DFT results

With r2SCAN+rVV10, we obtain for Pm2Cl3 in C2/m an effective mass of electrons along the crystallographic b axis of 0.97 m₀, an effective electron mass at 11° to the ab-plane normal of 1.6 m₀ and an electron effective mass at 11° from the a axis of 5.4 m₀.